| formula | symmetry | functional | remark | formation energy [eV per atom] |
|---|---|---|---|---|
| W2MoReS8 | Pmm2 | PET-MAD-S 1.6 (machine-learned potential) | doubtful: it includes the strain energy of another functional's geometry | -0.81 |